trigonal Hg2AsCl in P3m1 by SevenNet-0 (machine-learned potential) (remark: without LO-TO splitting) → ω_max(Γ) 176 cm^-1
BaZrO2Se in P4/mmm by PBE → calculated E_gap 1.73 eV
orthorhombic AgCdInSb2 in Cmc21, -1% biaxial strain in the (001) plane by PET-MAD-S 1.6 (machine-learned potential) → total energy per atom referenced to zero strain 1.395 meV atom⁻¹, half-trace of the in-plane stress tensor (compression negative) -0.848 GPa
hexagonal WHfMo2S8 in P-6m2 by LDA (VWN) → density of states within about 0.4 eV of the Fermi energy 0.110 states/eV per atom
rhombohedral Y2Pt2AsSb in R3m by MACE-MPA-0 (machine-learned potential) → atomic volume 23.0 Å³/atom
AgZnGaAs2 in P2/m by PBEsol → calculated E_gap 0.00 eV
monoclinic SnPS3 in P21/c, +1.5% biaxial strain in the (001) plane by PBE → total energy per atom referenced to zero strain 0.898 meV atom⁻¹, half-trace of the in-plane stress tensor (compression negative) 0.416 GPa
monoclinic Cd3SSeTe in Cm by PET-OMAD-S (machine-learned potential) → formation energy from the elements -0.51 eV atom⁻¹
tetragonal SrHfO3 in I4/mcm, +2.25% uniaxial strain along [100] by PBE → atomic volume 14.1 Å³/atom
tetragonal CsScBr2Cl in P4/mmm, +1.5% biaxial strain in the (110) plane by PBEsol → atomic volume 29.5 Å³/atom
orthorhombic NbVReWS8 in Pmm2 by PBE → density of states within about 0.4 eV of the Fermi energy 0.505 states/eV per atom
CoNi3GeSi3 in Pm, +3% biaxial strain in the (010) plane by r2SCAN → distance from germanium to the furthest atom in its first coordination sphere 2.643 Å, strain perpendicular to the (010) plane -4.880 %